{"compound": "Cu6TaNbTe8", "space_group": "P-42m", "system": "(110) in-plane biaxial strain of +1.6%", "method": "PBEsol", "V/N [Å³ per atom]": 25.7}
{"compound": "Fe5Co3Pt2", "space_group": "P4/mmm", "method": "MACE-MPA-0 (machine-learned potential)", "incompressibility [GPa]": 201}
{"compound": "WMoS3Se", "space_group": "R3m", "method": "rev-vdW-DF2", "reciprocal of the direction-averaged inverse hole effective mass [m₀]": 0.794}
{"compound": "GaTaC2", "space_group": "P63mc", "method": "PET-OMat-S (machine-learned potential)", "elastic stiffness c44 [GPa]": 56.50, "Poisson's ratio νH in the Hill approximation": 0.327, "longitudinal sound speed in the polycrystalline material [km/s]": 5.246, "transverse acoustic velocity vT in polycrystalline form [km/s]": 2.659, "elastic-constant Debye temperature TD [K]": 372.0}
{"compound": "CsCl-type NiMn", "system": "-3% axial strain in the [111] direction", "method": "MACE-MPA-0 (machine-learned potential)", "energy relative to the unstrained structure [meV/atom]": 11.48, "axial stress under uniaxial loading (tensile positive) [GPa]": -10.10}
{"compound": "Pb2SSe", "space_group": "P4/mmm", "system": "(001) in-plane biaxial strain of +1.2%", "method": "PBE", "energy relative to the unstrained structure [meV/atom]": 3.075, "direction-averaged in-plane stress σip (positive for tension) [GPa]": 1.429}
{"compound": "Se2MoO9", "space_group": "P-3m1", "method": "PBE", "crystallographic density Dx [g/cm³]": 4.327, "average nearest-neighbor distance [angstrom]": 1.826, "lattice parameter a [angstrom]": 5.241, "lattice constant c [angstrom]": 6.420, "mean bond length between the Se site and its 6 nearest neighbours [angstrom]": 1.830}
{"compound": "Al3PAs2", "space_group": "I-4m2", "method": "PET-OMat-S (machine-learned potential)", "elastic stiffness c44 [GPa]": 53.77, "Poisson's ratio νH in the Hill approximation": 0.256, "Vickers hardness predicted by an empirical model [GPa]": 6.323, "longitudinal sound speed in the polycrystalline material [km/s]": 6.316, "transverse acoustic velocity vT in polycrystalline form [km/s]": 3.615, "elastic-constant Debye temperature TD [K]": 422.9}
{"compound": "HfPbO4", "space_group": "P-4m2", "system": "at 5 GPa", "method": "LDA", "theoretical direct gap Eg,dir [eV]": 0.903}
{"compound": "cubic Ag2O", "space_group": "Pn-3m", "system": "(110) in-plane biaxial strain of -0.8%", "method": "PBEsol", "crystallographic density Dx [g/cm³]": 7.394, "average nearest-neighbor distance [angstrom]": 2.037, "d_min(Ag–first shell) [angstrom]": 2.036, "distance from silver to the furthest atom in its first coordination sphere [angstrom]": 2.038, "(110) out-of-plane strain [%]": 1.653, "measured": "unstrained Ag2O (cubic, Pn-3m): density = 7.22 g/cm³ (298 K)"}
{"compound": "CrAl3", "space_group": "Pm-3m", "method": "r2SCAN", "frequency of the lowest Γ-point optical mode (negative values denote imaginary frequencies) [cm-1]": 238.7}
{"compound": "diamond (C)", "system": "+3% axial strain in the [001] direction", "method": "PBE", "frequency of the lowest Γ-point optical mode (negative values denote imaginary frequencies) [cm-1]": 1243, "average electronic part of the relative permittivity": 5.907, "directionally averaged long-wavelength refractive index": 2.430, "optical anisotropy Δn (ne − no)": 0.078, "measured": "unstrained C (diamond, Fd-3m): electronic permittivity = 5.7 (square of refractive index), refractive index = 2.4195 (at 589 nm); unstrained C (graphite, P63/mmc): size of the birefringence = 0.5 (single crystal)"}
{"compound": "HfZrTi2O8", "space_group": "Pm", "system": "+2% uniaxial strain along [001], other dimensions held", "method": "PBE", "energy relative to the unstrained structure [meV/atom]": 2.781, "axial stress under uniaxial loading (tensile positive) [GPa]": 2.604}
{"compound": "spinel ZnCr2Se4", "method": "PBE", "V/N [Å³ per atom]": 21.2}
{"compound": "TaNbO5", "space_group": "Pm", "system": "uniaxial [100] strain of -2.25%, laterally clamped", "method": "PBE0", "theoretical direct gap Eg,dir [eV]": 4.332}
{"compound": "Bi3Sb2Te5", "space_group": "R-3m", "system": "+2% axial strain in the [0001] direction", "method": "PBEsol", "lattice parameter a [angstrom]": 4.706, "lattice constant c [angstrom]": 48.96, "crystallographic density Dx [g/cm³]": 8.003, "average nearest-neighbor distance [angstrom]": 3.158, "d_min(Te–first shell) [angstrom]": 3.119, "distance from tellurium to the furthest atom in its first coordination sphere [angstrom]": 3.215}